Y5Si3 in P63/mcm, Ti substituting for Si, 1 in 12; DFT-HSE06; substitution energy: 3.33 eV
Rh2W(001) slab in I41/amd, tetragonal, 17.2 Å thick layer; DFT-r2SCAN; mean nearest-neighbour (NN) spacing: 2.649 Å; height difference between the highest and lowest nuclei in the film: 15.31 Å; minimum interatomic distance: 2.572 Å
Zr2Al3 in P4/m; DFT-PBEsol; volume per atom: 18.2 Å³ per atom
BaSeS in Cmcm, orthorhombic, atomically thin sheet, 1L; PET-OMat-S+D3(BJ) (machine-learned potential); formation enthalpy: -1.35 eV atom⁻¹
PtCoIr in I4mm, tetragonal, Mn_Ir center, 1-in-18 replacement; SOGGA (remark: doubtful); total spin magnetic moment of the cell: 2.328 μ_B
CrMoC in P3m1, trigonal, neutral Cr_Mo center, 27-site supercell; DFT-r2SCAN; mean radial shift ⟨Δr⟩ of the defect's first neighbours (negative if inward): -0.054 Å; maximum change in position of a host atom: 0.054 Å
Pd6Ca2Ge3(10-10) slab in P-62m, hexagonal, 12.6 Å thick layer; SOGGA; E_vac − E_F: 3.59 eV
CrTi5N6(010) slab in C2/m, monoclinic, 8.9 Å thick layer; DFT-HSE06 (remark: not the ground state); net magnetization: 0.13 μB/atom
KNa2P in Pmmn, (100) surface, 9.8 Å film; TASK; ionization potential (IP): 2.71 eV
MoZr2HfC4(11-20) slab in R3m, rhombohedral, 4.8 Å thick layer; DFT-HSE06; E_vac − E_F: 3.73 eV
MoAs2 in C2/m, (010) surface, 4.9 Å film; DFT-PBEsol; surface energy: 1.65 J/m^2
PdAgO3 in Cmmm, N substituting for O (3-fold site), 1 in 18; DFT (LDA) (remark: doubtful: it includes the strain energy of another functional's geometry); substitution energy: 2.21 eV
C40 tantalum digermanide; DFT-r2SCAN; formation enthalpy: -0.19 eV atom⁻¹
Ni3Co2Fe3 in P3m1, trigonal; DFT (LDA) (remark: doubtful: it includes the strain energy of another functional's geometry); formation enthalpy: 0.04 eV atom⁻¹
K2B4BiPO12 in P-1, triclinic; DFT-PBEsol; formation enthalpy: -2.06 eV atom⁻¹
Mg2SrAs2 in P-3m1, trigonal; DFT-r2SCAN; volume per atom: 25.0 Å³ per atom
IrLiK3O4 in C2/c, monoclinic; DFT-r2SCAN; a-axis lattice constant: 10.67 Å; unit-cell edge length b: 9.656 Å; c lattice constant: 5.879 Å
YLaCN2O2 in P3m1, trigonal, neutral V_O center (next to 1 La and 3 Y), 28-site supercell; DFT-r2SCAN; calculated largest gap near E_F: 3.098 eV; calculated gap between the highest occupied and lowest unoccupied levels: 0.964 eV
InScS3, Zr_Sc center in a sheet, 1-in-4 replacement; DFT-HSE06 (remark: doubtful); E_vac − E_F: 4.45 eV
CoNb(001) slab in Pnma, orthorhombic, 7.5 Å thick layer; DFT (LDA); mean density of states in a window of roughly ±0.2 eV centred on E_F: 1.000 states/eV per atom
AlZnAsS in R3m, rhombohedral; DFT-PBEsol; average electron effective mass: 0.16 m0
Ti3TaAl2N2 in P3m1, C substituting for N (next to 3 Ta and 3 Ti), 1 in 8; DFT-PBEsol (remark: doubtful); substitution energy: 1.24 eV
Ni6CoGe4 in P3m1, trigonal, neutral V_Ge center (next to 10 Ni), 33-site supercell; DFT-PBEsol; mean density of states in a window of roughly ±0.4 eV centred on E_F: 0.736 states/eV per atom
Hf3S4Te2 in C2/m, monoclinic; r2SCAN+D3(BJ); a-axis lattice constant: 15.10 Å; unit-cell edge length b: 3.713 Å; c lattice constant: 8.925 Å
Ga3Au4CaSr2 in P-4m2, tetragonal, neutral V_Sr center, relative to the pure elements, supercell of 30 atoms; DFT-r2SCAN; energy of formation: 2.74 eV
Li3UO4 in I4/mmm; DFT-HSE06; calculated gap between the highest occupied and lowest unoccupied levels: 3.438 eV; largest atomic spin magnetic moment: 1.076 μ_B
ordered Bi2S2.5Se0.5(010) slab in C2/m, monoclinic, 6.1 Å thick layer; HSE12s; calculated E_g^dir: 1.187 eV
SnSeTe(010) slab in Pnma, orthorhombic, 4.0 Å thick layer; DFT-HSE06; calculated VBM–CBM gap: 0.00 eV
TiCuGe(001) slab in I4/mmm, tetragonal, 13.0 Å thick layer; DFT-r2SCAN; surface energy: 1.60 J/m^2
ZnGePAs(010) slab in Cc, monoclinic, 7.8 Å thick layer; DFT-HSE06; mean nearest-neighbour (NN) spacing: 2.336 Å; height difference between the highest and lowest nuclei in the film: 6.623 Å; minimum interatomic distance: 2.217 Å
Cu2PbO2 in I41/amd, tetragonal; DFT-r2SCAN; average electron effective mass: 0.36 m0
MgBa2O3(001) slab in C2/c, monoclinic, 6.2 Å thick layer; SG4 (remark: doubtful: it includes the strain energy of another functional's geometry); surface energy: 0.69 J/m^2